Computed values

According to ωB97M-V/SMD//B3LYP-D4, wet-chemical scission of the organosilicate low-k model compound Si(CH<sub>3</sub>)<sub>3</sub>–OSiH<sub>3</sub> at its Si–O bond by HF combined with HCl in aqueous medium (1 M pre-complexed etchant, +3 explicit H2O, direct reaction, no adduct formed) (remark: this method missed its lab check) has a reactant complex (RC) electronic energy relative to infinitely separated reactants of -34.3 kJ mol⁻¹, an electronic energy of the transition state relative to the separated reactants (Si-F forms, Si-O breaks and 3 H transfers) of 21.6 kJ/mol and a product complex (PC) electronic energy relative to infinitely separated reactants of -51.6 kJ mol⁻¹.
According to transition-state theory on optB88-vdW//r²SCAN+rVV10, the reaction Mo(PhEt)2 → C16H19Mo* + H* (by C-H scission; Mo(PhEt)2 = bis(ethylbenzene)molybdenum) at a full inhibitor layer of butanal (bound by butanal → C4H7O* + ½ H2; 4.0 per nm²), less one molecule per cell, on pristine W(110) (supercell area 1.48 nm², p<sub>gas</sub> = 10 Pa) (remark: not checked against measurements; with estimated vibrations) has an Arrhenius activation energy referenced to the adsorbed state at 250 °C of 0.38 eV, a log10 of the rate constant from the adsorbed state in s⁻¹ at 250 °C of 7.9, a log10(k<sub>rev</sub>/s⁻¹) at 250 °C of 4.8 and a log10 of the fraction of impinging molecules that react at 250 °C of -0.1.